Crystal; Symmetry; Method; Result
La4Hf3O12; R-3; HSE06; "calculated direct gap E_g^dir 5.92 eV; calculated E_g^SOC 5.85 eV"
ScCu2Al; Fm-3m; r²SCAN; electrical resistivity at 300 K 14 micro-ohm cm
Na2GeO3; Cmc21; r²SCAN; "high-frequency dielectric constant 2.57; minimum optical vibrational frequency 136 cm-1; highest zone-centre vibrational frequency including the LO shift 867 cm-1; reciprocal effective permittivity for polarons (1/ε∞ − 1/ε0) 0.213"
NiAlSi; Pnma; r²SCAN; total magnetic moment per atom 0.0 μB per atom